formula  symmetry  theory  volume [Å³/atom]
Tl3Er2ScTe6  No. 12  r²SCAN+rVV10  32.7
LaFe2Ge2  No. 139  r2SCAN  18.3